{"compound": "HfCuSi₂", "space_group": "P4/nmm, #129", "method": "r²SCAN", "mass per unit volume [g/cm^3]": 8.22, "ΔE vs. competing phases [meV atom⁻¹]": 8, "E_coh per atom [eV/atom]": 5.37, "Fermi-level density of states [per eV per atom]": 0.34}
{"compound": "Li2FeF5", "space_group": "Cm", "method": "r2SCAN+U", "max. atomic moment [μB]": 4.01, "saturation magnetic polarisation Js [T]": 0.00, "energy by which FM order is favored over the best competing order [meV per magnetic atom]": -42}
{"compound": "Tl₂PdTe₃", "space_group": "P3̄m1, #164", "method": "GGA-PBEsol", "cell volume per atom [A^3/atom]": 27.8}
{"compound": "Be(BF₄)F", "space_group": "Cc, #9", "method": "r2SCAN+rVV10", "mass per unit volume [g/cm^3]": 2.51, "ΔE vs. competing phases [meV atom⁻¹]": 6, "E_coh per atom [eV/atom]": 5.32}